Calculated properties

A (112̄0) slab of trigonal ordered Ga₀.₅Al₀.₅As₀.₅Sb₀.₅ (space group No. 156) (film thickness 4.2 Å) was studied in HSE06@PBE, where its ionization potential equals 5.71 eV.
Within r²SCAN+D3(BJ), the (010) surface of Ga3AlN2P2 (space group Cm) (8.8 Å film) (remark: doubtful: it includes the strain energy of another functional's geometry) is found to have a surface energy σ of 1.08 J m-2.
tetragonal ordered PbZr₀.₅Ti₀.₅O₃ (space group No. 99) was studied in PBEsol, where its bulk modulus B equals 113 GPa. Experiment gives PbZr0.5Ti0.5O3 (alloy) a bulk modulus of 76 GPa (ceramic, sample possibly porous).
Within PBEsol, Ga incorporated on the Si sublattice (GaSi) in tetragonal Ni₂HfSi₂ (space group No. 139) (substitution level 1/10) is found to have a substitution energy E_sub of 1.03 eV.
Neutral antisite As on the Cu sublattice (AsCu) in tetragonal Cu₂SrAs₂ (space group No. 139) (25-atom cell, chemical potentials of the pure elements) was studied in MS2 (remark: doubtful: it includes the strain energy of another functional's geometry), where its defect formation energy equals 1.48 eV.
Within RPBE, the (001) surface of rutile VO2 (space group P42/mnm) (5.7 Å film) is found to have a net magnetization of 0.33 μB/atom.
Within PBEsol, N incorporated on the O sublattice (NO) in cubic BZO (space group No. 221) (16.7% N substitution) (remark: doubtful) is found to have a largest local magnetic moment (spin contribution) of 0.518 μB.
Within revPBE, a substitutional Mo impurity (MoW) in tungsten (W) (12.5% Mo substitution) is found to have a density of states N(E) averaged over approximately EF ± 0.4 eV of 0.507 states/eV per atom.
Al incorporated on the Ge sublattice (AlGe) (site 3 of 4) in monoclinic Ge₄Si₃C₃ (space group No. 8) (substitution level 1/12) was studied in GFN1-xTB (tight binding), where its density of states N(E) averaged over approximately EF ± 0.4 eV equals 0.212 states/eV per atom.
tausonite (strontium titanium oxide) was studied in PBEsol, where its theoretical band-gap energy equals 1.91 eV. In experiments on it, the band gap is 3.2 eV (298 K).
Within HSE06+D3(BJ), a (110) slab of alpha-potassium tetrahydroborate (space group No. 216) (film thickness 9.5 Å) is found to have an E_vac − E_CBM of 1.02 eV.
Within PBEsol, hexagonal ordered Sr₀.₁₂₅Ca₀.₈₇₅ (space group No. 187) is found to have a calculated density of 1.816 g/cc, an average distance from each atom to its closest neighbor of 3.867 Å, an a-axis lattice constant of 7.771 Å, a c of 6.436 Å, an average bond length from Sr to its 12 closest atoms of 3.912 Å and an average bond length from Ca to its 12 closest atoms of 3.903 Å.
C incorporated on the N sublattice (CN) (site 8 of 8) in monoclinic ordered Ge₀.₅Si₂.₅N₄ (space group No. 6) (substitution level 1/16) was studied in PBE, where its a-axis lattice constant equals 7.750 Å, its lattice constant b equals 2.976 Å, its c equals 7.744 Å, its average distance from the impurity site to the 3 nearest atoms equals 1.831 Å and its change in cell volume per atom equals 1.268 %.
Neutral antisite As on the Sb sublattice (AsSb) (site 3 of 3) in rhombohedral Al₇As₄Sb₃ (space group No. 160) (42-atom cell, chemical potentials of the pure elements) was studied in PBE+D3(BJ) (remark: doubtful: it includes the strain energy of another functional's geometry), where its defect formation energy equals -0.85 eV.
An isolated sheet of trigonal arsenic(III) iodide (AsI₃) (space group No. 162) (3 ML) was studied in PET-OMat-S+D3(BJ) (machine-learned potential), where its cleavage energy Ecl equals 0.21 J m-2.
The (010) surface of TaWMo2 (space group Cmm2) (9.1 Å film) was studied in PBEsol, where its workfunction equals 4.73 eV.
A (010) slab of monoclinic BiSb₃SeTe₅ (space group No. 8) (film thickness 8.5 Å) was studied in r²SCAN+D3(BJ), where its E_vac − E_CBM equals 4.10 eV.
Within PBE, a neutral vacancy on the S sublattice (VS) in a sheet of tungsten disulphide (WS₂) (36-atom cell, W-rich growth conditions) is found to have a defect formation energy of 1.58 eV.
Within PBE, a (001) slab of monoclinic Ni₄CoSi₁₀ (space group No. 12) (film thickness 8.1 Å) is found to have an average distance from each atom to its closest neighbor of 2.316 Å, a vertical distance between the film's topmost and bottommost nuclei of 7.176 Å and a shortest interatomic distance of 2.290 Å.
An isolated sheet of ordered Mo₀.₅W₀.₅PBr was studied in PW91 (remark: doubtful: it includes the strain energy of another functional's geometry), where its mixing energy relative to isostructural MoPBr and WPBr sheets equals -3.695 meV per atom.
A neutral vacancy on the Ge sublattice (VGe) in trigonal GeSi₁₁ (space group No. 156) (calculated in a cell of 48 atoms) was studied in LDA, where its avg. 1NN radial relaxation around the defect (+ outward, − inward) equals -0.337 Å and its maximum host-atom displacement Δr_max equals 0.411 Å.
Within r²SCAN+D3(BJ), a sheet of Ga6Te2SSe3 (remark: doubtful) is found to have an E_vac − E_CBM of 3.39 eV.
Within r²SCAN, a neutral Ca self-interstitial (Caᵢ) in rhombohedral calcium cyanamide (CaCN₂) (space group No. 166) (32-atom cell, chemical potentials of the pure elements) is found to have a defect formation energy of 2.24 eV.
Within PBE0@PBE, a (112̄0) slab of trigonal GaCaGeH (space group No. 156) (film thickness 6.2 Å) is found to have an ionization potential of 4.59 eV.